First-principles data

At the r2SCAN, from the optical spectrum level, ZrSBr (space group Pmmn, #59) shows a plasma energy of the free electrons of 3.97 eV. At the r2SCAN, from the optical spectrum level, RbAu$_{2}$ (space group Fd$\bar{3}$m, #227) shows a plasma energy of the free electrons of 4.63 eV. According to r2SCAN, from the optical spectrum, Y$_{2}$InGe$_{2}$ (space group P4/mbm, #127) has a plasma energy of the free electrons of 3.62 eV. According to r2SCAN+rVV10, from the optical spectrum, Na$_{4}$SnSb$_{3}$ (space group Pmm2, #25) has a plasma energy of the free electrons of 2.85 eV. According to r2SCAN+rVV10, from the optical spectrum, C49 zirconium disilicide has a plasma energy of the free electrons of 3.72 eV. According to PBEsol, from the optical spectrum, V$_{3}$Si$_{2}$ (space group P4/mbm, #127) (wavelength: 633, thickness: 10) has a plasma energy of the free electrons of 3.35 eV. According to r2SCAN+rVV10, from the optical spectrum, KBi (space group P4/mmm, #123) has a plasma energy of the free electrons of 6.49 eV. At the r2SCAN+rVV10, from the optical spectrum level, NiAs-type platinum monobismuthide shows a plasma energy of the free electrons of 7.26 eV. According to r2SCAN, from the optical spectrum, Pd$_{3}$Ga$_{5}$Si (space group Imm2, #44) has a plasma energy of the free electrons of 6.20 eV. According to r2SCAN+rVV10, from the optical spectrum, Pd$_{2}$Cu$_{2}$Cd$_{3}$Sn (space group R$\bar{3}$m, #166) has a plasma energy of the free electrons of 7.80 eV. According to r2SCAN+rVV10, from the optical spectrum, BeSbBr$_{4}$ (space group P$\bar{4}$2c, #112) has a plasma energy of the free electrons of 2.15 eV. According to r2SCAN+rVV10, from the optical spectrum, KAlGe (space group P4/nmm) has a plasma energy of the free electrons of 1.98 eV. At the r2SCAN, from the optical spectrum level, MgHgSn (space group P4mm, #99) shows a plasma energy of the free electrons of 7.18 eV. According to r2SCAN+rVV10, from the optical spectrum, Li$_{2}$Hg$_{3}$PbBi$_{4}$ (space group Pmmm, #47) has a plasma energy of the free electrons of 7.37 eV. According to r2SCAN, from the optical spectrum, CaGeAs (space group Cmcm, #63) has a plasma energy of the free electrons of 4.24 eV. At the PBE, from the optical spectrum level, SrIr2Si2 (space group I4/mmm) (wavelength: 800, thickness: 10) shows a plasma energy of the free electrons of 4.07 eV.